CsScSe₂ [R-3m, #166] | hybrid DFT (HSE06) | volume per atom: 29.2 A^3/atom
Pb₂TeF₂ [I4/mmm, #139] | r2SCAN+rVV10 | volume per atom: 22.2 A^3/atom
ZnBe₂S₃ [P6₁, #169] | DFT (r2SCAN) | volume per atom: 16.0 A^3/atom
Sr₂La₂CoFeO₈ [Amm2, #38] | hybrid DFT (HSE06) | volume per atom: 13.0 A^3/atom
NiGaSi [F-43m, #216] | DFT (r2SCAN) | volume per atom: 13.8 A^3/atom
Sn₈TeS₇ [R3, #146] | r2SCAN+rVV10 | volume per atom: 26.7 A^3/atom
Bi₂NiPd₄Te₄ [P3m1, #156] | DFT (r2SCAN) | volume per atom: 22.5 A^3/atom
AgMgBeAlTe₄ [P3m1, #156] | r2SCAN+rVV10 | volume per atom: 27.6 A^3/atom